MgGaAlTe4 (I-4)
functional: r2SCAN+rVV10
in-plane electron effective mass m*_ab: 0.40 m0
electron m* (∥ c): 0.34 m0

C28H24O4 (P-1)
functional: r2SCAN+rVV10
effective electron mass at 15° to the a direction: 2.9 m0
effective electron mass at 15° to the b* axis: 10 m0

C15H12ClN3O (P-1)
functional: r2SCAN+rVV10
effective electron mass along a direction 5° from [010]: 4.6 m0
effective electron mass at 14° to the [101] direction: 16 m0
effective electron mass at 21° to the [10−1] direction: 40 m0

Mg6Pb2Ge (Immm)
functional: r2SCAN
electron effective mass along the a axis: 0.19 m0
electron effective mass along b: 0.38 m0
electron m* (∥ c): 0.42 m0

TlNb3VCl11 (Pnma)
functional: r2SCAN+U
electron effective mass along b: 24 m0

NaCu2H3S2O10 (C2/m)
functional: r2SCAN
electron effective mass along b: 11 m0

Tl2YP2S7 (C2/c)
functional: r2SCAN+rVV10
electron effective mass along b: 0.63 m0
effective electron mass at 9° to the [10−1] direction: 0.85 m0
effective electron mass at 5° to the [101] direction: 3.8 m0

AlAsS4 (I222)
functional: r2SCAN+rVV10
electron m* (∥ c): 0.72 m0
electron effective mass along b: 0.96 m0
electron effective mass along the a axis: 1.9 m0

Rb4CdV5O15Cl (P4)
functional: r2SCAN
in-plane electron effective mass m*_ab: 11 m0

ZrTiIr2As2 (Pm)
functional: r2SCAN
electron effective mass along b: 0.22 m0
effective mass of electrons in the plane perpendicular to that direction: 0.21 m0

Sr2CrHfO6 (I4/m)
functional: r2SCAN+U
in-plane electron effective mass m*_ab: 0.51 m0

Na2SrP2S6·8H2O (C2/c)
functional: r2SCAN+rVV10
electron effective mass along b: 0.94 m0
electron effective mass at 2° from the c axis: 1.0 m0
CB effective mass m_e* at 2° from the a* direction: 1.8 m0

Tl3Sc2US6 (C2/m)
functional: r2SCAN
CB effective mass m_e* at 19° from the a* direction: 1.0 m0
electron effective mass at 19° from the c axis: 1.1 m0
electron effective mass along b: 1.6 m0

Tl3(HSeO4)(SeO4) (Cm)
functional: r2SCAN
m_e* at 9° from the ab-plane normal: 1.1 m0
electron effective mass along b: 1.4 m0
effective electron mass at 9° to the a direction: 3.3 m0

CaAgAsO4 (I-4)
functional: r2SCAN
in-plane electron effective mass m*_ab: 0.51 m0
electron m* (∥ c): 0.50 m0

C8H4F4N2O4 (C2/c)
functional: r2SCAN+rVV10
m_e* at 7° from the ab-plane normal: 5.3 m0
effective electron mass at 7° to the a direction: 10 m0
electron effective mass along b: 12 m0

NaNd4N2I7 (Pna21)
functional: r2SCAN+rVV10
electron m* (∥ c): 4.4 m0
electron effective mass along b: 6.4 m0
electron effective mass along the a axis: 40 m0

AcMnAsO6 (P312)
functional: r2SCAN+U
in-plane electron effective mass m*_ab: 14 m0
electron m* (∥ c): 7.6 m0

Sr2AcTaN4 (Pmn21)
functional: r2SCAN
electron m* (∥ c): 0.45 m0
electron effective mass along the a axis: 0.47 m0
electron effective mass along b: 0.59 m0

FeTi2(PO4)3 (R-3c)
functional: r2SCAN+U
in-plane electron effective mass m*_ab: 45 m0
electron m* (∥ c): 12 m0

LaFePoO6 (P-31c)
functional: r2SCAN+U
in-plane electron effective mass m*_ab: 1.0 m0
electron m* (∥ c): 2.9 m0

Rb3Ac2UTe6 (C2/m)
functional: r2SCAN+rVV10
electron effective mass along b: 0.43 m0
effective electron mass at 3° to the a direction: 0.45 m0
m_e* at 3° from the ab-plane normal: 0.66 m0

ZnAlAsSe (R3m)
functional: r2SCAN
in-plane electron effective mass m*_ab: 0.16 m0
electron m* (∥ c): 0.14 m0

BaCrF5 (C2/c)
functional: r2SCAN+U
electron m* (∥ c): 0.72 m0
electron effective mass along b: 38 m0

NaMgScCl6 (P-31c)
functional: r2SCAN+rVV10
in-plane electron effective mass m*_ab: 12 m0

CsKPoO3 (P-3m1)
functional: r2SCAN
in-plane electron effective mass m*_ab: 1.1 m0
electron m* (∥ c): 3.3 m0

Rb4Au2AsP (Amm2)
functional: r2SCAN+rVV10
electron effective mass along the a axis: 0.19 m0
electron effective mass along b: 0.55 m0
electron m* (∥ c): 0.67 m0

Sr2La2MgMnO8 (P4/mmm)
functional: r2SCAN+U
in-plane electron effective mass m*_ab: 0.29 m0

Sr3GeH2 (Cmcm)
functional: r2SCAN+rVV10
electron m* (∥ c): 0.13 m0
electron effective mass along the a axis: 0.62 m0
electron effective mass along b: 0.66 m0

Ba3Al3P5 (R-3c)
functional: r2SCAN+rVV10
in-plane electron effective mass m*_ab: 2.5 m0
electron m* (∥ c): 1.6 m0

K3Nb3O6(BO3)2 (P-62m)
functional: r2SCAN
in-plane electron effective mass m*_ab: 0.92 m0
electron m* (∥ c): 0.39 m0

K2HfSe3 (Cmcm)
functional: r2SCAN+rVV10
electron m* (∥ c): 0.23 m0
electron effective mass along the a axis: 1.7 m0
electron effective mass along b: 5.6 m0